dangling bond on a germanium atom with two Ge and one O nearest neighbors, in the vicinity of the HfO2/Ge(001) interface, 0.4 Å into the Ge from interface 2, the lower (001) face of Ge against HfO2, total charge 0, reaction: Ge-H + H′2 → Ge-H′ + HH′ / DFT-HSE06 (remark: one path at one site in one model; an end point may not be fully relaxed; the path dips below its start; not checked against measurements) / EIS − [E(neutral passivated site) + E(H2, gas)] 0.63 eV
a Ge dangling bond (backed by three Ge) near the interface of Al2O3 on Ge(001), 0.7 Å into the Ge from interface 1, the upper (001) face of Ge against Al2O3, total charge 0, reaction: Ge-H + H′2 → Ge-H′ + HH′ / RPBE (remark: one path at one site in one model; an end point may not be fully relaxed; the path dips below its start; not checked against measurements) / EIS − [E(neutral passivated site) + E(H2, gas)] 0.45 eV